compound  space group  system  functional  ionization potential [eV]  experiment
Li4Hg2O3  P4/mmm, no. 123  (1 0 1) facet  r²SCAN  4.9  -
Th2COTe  I-4m2, no. 119  (0 0 1) facet  r2SCAN+rVV10  5.3  -
Li6Ta3Cl13  Fm-3m  (100) surface  r²SCAN  5.3  -
BaHgSnTe4  Ama2, no. 40  (1 1 0) facet  r2SCAN+rVV10  5.6  -
BaMgSbF  P4/nmm, no. 129  (1 0 2) facet  r²SCAN  3.6  -
Zn2SiO4  I-42d  (110) surface  PBEsol  7.7  -
Al2GeS  I-42d, no. 122  (1 1 0) facet  r²SCAN  5.2  -
ScBeCF  P63mc  (10-10) surface  r²SCAN  4.3  -
CoO(OH) (cobalt oxide hydroxide)  R3m, no. 160  (11-20) facet, non-spin-polarized  r2SCAN+rVV10  5.4  -
ZnZrN2  P63mc, no. 186  (10-10) facet  r²SCAN  5.0  -
Tl2Se  P63/mmc  (0001) surface  r2SCAN+rVV10  4.2  -
FeN (iron mononitride)  F-43m, no. 216  (1 1 0) facet  r²SCAN  4.4  -
α-aluminium fluoride  R-3c, no. 167  (01-12) facet  r²SCAN  10.0  -
α-arsenic tritelluride  -  (1 0 0) facet  r²SCAN  4.9  -
ordered Sn0.5Ge0.5S  P21, no. 4  (0 0 1) facet  r²SCAN  5.8  -
Ba5AuSb3  P63/mcm  (0001) surface  r²SCAN  2.8  -
Th2SbON  I-4m2, no. 119  (1 1 6) facet  r2SCAN+rVV10  3.5  -
2H-VS2  P63/mmc  (0001) surface  r2SCAN+rVV10  6.2  -
Li2MnN2  Ibam, no. 72  (0 1 0) facet  r²SCAN  3.1  -
antiperovskite Mg3SbN  -  (1 0 0) facet  r²SCAN  4.8  -
Be4SiC3  R-3m, no. 166  (10-14) facet  r²SCAN  3.7  -
LiFeSiO4  C2221, no. 20  (1 1 0) facet  r²SCAN  5.9  -
epsilon-ferric oxyhydroxide  -  (0 1 0) facet  r2SCAN+U  5.3  -
Bi3AsTe3  P21/m  (001) surface  r2SCAN+D4  5.3  -
(CO2)3(Cl2)  R-3c  (02-21) surface  r²SCAN  7.7  -
NaAlTe2  C2, no. 5  (1 0 1) facet  r²SCAN  4.9  -
TlGaSe2 (thallium gallium diselenide)  C2/c, no. 15  (1 1 0) facet  r2SCAN+rVV10  4.7  -
NaMnVO4  Pnma, no. 62  (1 1 0) facet  r2SCAN+U+rVV10  5.6  -
Cs10Rb2TiPb5Sn3S4  P21/m  (110) surface  r2SCAN+rVV10  2.4  -
half-Heusler LiMnAs  -  (1 1 0) facet  r²SCAN  4.5  -
SrCu2O2  I41/amd, no. 141  (1 0 0) facet  r²SCAN  3.8  -
tellurobismuthite (bismuth(III) telluride)  -  (0001) facet  r2SCAN+rVV10  5.7  Bi2Te3 (R-3m): ionisation energy = 5.3 eV (photoemission threshold)